DFT results

* Tl2Pt5S6 in P21/c: r2SCAN hole mass 16° off the a-axis 0.84 mₑ, hole effective mass along the b axis 1.7 mₑ, m* of holes at 16° from the normal to (001) 2.4 mₑ
* BiCo2GaS6 in P21/m: r2SCAN effective mass of holes normal to the (100) plane 0.61 mₑ, hole effective mass along the b axis 0.69 mₑ, effective hole mass along the crystallographic c axis 1.4 mₑ
* RbKSnO3 in C2/c: r2SCAN effective hole mass along the crystallographic c axis 1.7 mₑ, effective mass of holes normal to the (100) plane 22 mₑ, hole effective mass along the b axis 34 mₑ
* C12H9Cl4NO2 in P-1: r²SCAN+rVV10 hole mass 17° off the a-axis 2.1 mₑ, hole mass m_h at 2 degrees from [110] 5.0 mₑ
* Ba3CaPdO6 in R-3c: r2SCAN effective hole mass parallel to the ab plane 3.0 mₑ, effective hole mass along the crystallographic c axis 1.8 mₑ
* Na2TiOS2 in P21/c: r2SCAN hole mass m_h at 13 degrees from [101] 3.2 mₑ, hole effective mass along the b axis 3.8 mₑ, hole mass m_h at 2 degrees from [10−1] 4.5 mₑ
* Sr3AsP in C2/c: r²SCAN+rVV10 hole mass m_h at 24 degrees from [101] 0.71 mₑ, hole mass m_h at 13 degrees from [10−1] 2.7 mₑ, hole effective mass along the b axis 4.2 mₑ
* CsRb2Br3 in Immm: r²SCAN+rVV10 hole effective mass along the b axis 1.8 mₑ, effective hole mass along the crystallographic c axis 4.6 mₑ, m_h* (∥ a) 4.8 mₑ
* AuScSe2 in R-3m: r²SCAN+rVV10 effective hole mass parallel to the ab plane 0.41 mₑ, effective hole mass along the crystallographic c axis 0.44 mₑ
* AgOTf in R-3: r²SCAN+rVV10 effective hole mass parallel to the ab plane 1.9 mₑ
* C28H34Cl4Cu2N4O2 in P1: r²SCAN+rVV10 hole mass m_h at 23 degrees from [110] 20 mₑ
* Cu2Mg3Cl8 in C2/m: r²SCAN+rVV10 hole effective mass along the b axis 5.3 mₑ, m_h at 4° to [001] 9.9 mₑ